hydroxylated α-cristobalite SiO2(101) (4.9 OH/nm², single silanols), etch step (*O)SiF3 + H2S(g) → *OH + SiF3(SH)(g) (H2S breaking the last Si-O back bond; once the site has reacted with 2 HF), A_cell = 1.63 nm²
functional: transition-state theory on HSE06-D3(BJ)//r2SCAN+rVV10 with a CCSD(T) cluster correction
remark: r2SCAN+rVV10 missed its lab check on barriers
log10 of the rate of crossing the barrier in s⁻¹ (from the gas at 1 Torr, per free site, 25 °C): -28.0
log10 of the rate of crossing the barrier in s⁻¹ (from the gas at 1 Torr, per free site, 250 °C): -15.4
log10 of the rate of crossing the barrier in s⁻¹ (from the gas at 1 Torr, per free site, 600 °C): -8.5
log10 of the rate constant of crossing the barrier in s⁻¹ (from the adsorbed state, 25 °C): -25.1
log10 of the rate constant of crossing the barrier in s⁻¹ (from the adsorbed state, 250 °C): -9.6
log10 of the rate constant of crossing the barrier in s⁻¹ (from the adsorbed state, 600 °C): -1.3

otherwise H-covered Si0.5Ge0.5(001)-2×1, strained to the lattice of Si (−2.0%), reaction SiH2Cl2(g) → SiH2Cl* + Cl* (dissociative adsorption; SiH2Cl goes to the Ge atom and Cl to the Si atom) at the two atoms of one dimer (bare Si and bare Ge), 2.36 nm² cell
functional: transition-state theory on r2SCAN+rVV10
remark: this method missed its lab check on barriers; a barrierless path may exist; one random arrangement of the alloy
log10 of the rate of crossing the barrier in s⁻¹ (from the gas at 1 Torr, per free site, 400 °C): 2.4
log10 of the rate of crossing the barrier in s⁻¹ (from the gas at 1 Torr, per free site, 600 °C): 2.2
log10 of the rate of crossing the barrier in s⁻¹ (from the gas at 1 Torr, per free site, 800 °C): 2.0
log10 of the rate of crossing the barrier in s⁻¹ (from the gas at 1 Torr, per free site, 1000 °C): 2.0
log10 of the rate constant of crossing the barrier in s⁻¹ (from the adsorbed state, 400 °C): 10.6
log10 of the rate constant of crossing the barrier in s⁻¹ (from the adsorbed state, 600 °C): 10.8

Si(100) 2×1 with both atoms of every dimer bearing one F, etch step F2(g) → F (on a further Si and a further Si) + F (on its neighbour Si), with the surface's Si-Si parted (the first reaction of F2 near the Ge-Si dimer bond of (*Si)2(*SiF)GeF; Ge in place of the reacting Si atom), 1.18 nm² slab cell
functional: transition-state theory on r2SCAN+rVV10
remark: this method missed its lab check on barriers; another bond may react more easily
log10 of the rate of crossing the barrier in s⁻¹ (from the gas at 1 Torr, per free site, 250 °C): 4.2
log10 of the rate of crossing the barrier in s⁻¹ (from the gas at 1 Torr, per free site, 600 °C): 3.8

H-covered Ge(100)-(2×1) at 1 ML (one H per dimer atom), reaction Ge-H* + BCl3 → Ge-BCl2* + HCl (ligand exchange on a hydrogen-ended surface), in-plane supercell area 1.28 nm²
functional: transition-state theory on RPBE//r2SCAN+rVV10
remark: not checked against measurements
log10 of the rate of crossing the barrier in s⁻¹ (from the gas at 1 Torr, per free site, 100 °C): -22.1
log10 of the rate of crossing the barrier in s⁻¹ (from the gas at 1 Torr, per free site, 200 °C): -17.0
log10 of the rate of crossing the barrier in s⁻¹ (from the gas at 1 Torr, per free site, 300 °C): -13.6
log10 of the rate of crossing the barrier in s⁻¹ (from the gas at 1 Torr, per free site, 400 °C): -11.2

GaAs(111)B-2×2 free of foreign adsorbates, reaction In(CH3)3(g) → In(CH3)2* + CH3* (dissociative adsorption) at two atoms of one trimer (bare As and bare As), in-plane supercell area 1.66 nm²
functional: transition-state theory on HSE06-D3(BJ)//r2SCAN+rVV10
remark: r2SCAN+rVV10 missed its lab check on barriers
log10 of the rate of crossing the barrier in s⁻¹ (from the gas at 1 Torr, per free site, 400 °C): -3.9
log10 of the rate of crossing the barrier in s⁻¹ (from the gas at 1 Torr, per free site, 550 °C): -3.1
log10 of the rate of crossing the barrier in s⁻¹ (from the gas at 1 Torr, per free site, 700 °C): -2.4
log10 of the rate constant of crossing the barrier in s⁻¹ (from the adsorbed state, 400 °C): 2.8
log10 of the rate constant of crossing the barrier in s⁻¹ (from the adsorbed state, 550 °C): 4.5
log10 of the rate constant of crossing the barrier in s⁻¹ (from the adsorbed state, 700 °C): 5.7

unmodified β-Si3N4(0001) surface, etch step CF4(g) → CF2 (on 1 N) + 2 F (each on 1 Si) (CF4 breaking its C-F bond), 1.50 nm² slab cell
functional: transition-state theory on RPBE//r2SCAN+rVV10
remark: not checked against measurements; the surface is metastable, as it has a lower form
log10 of the rate of crossing the barrier in s⁻¹ (from the gas at 1 Torr, per free site, 25 °C): -10.1
log10 of the rate of crossing the barrier in s⁻¹ (from the gas at 1 Torr, per free site, 250 °C): -4.6
log10 of the rate of crossing the barrier in s⁻¹ (from the gas at 1 Torr, per free site, 600 °C): -1.4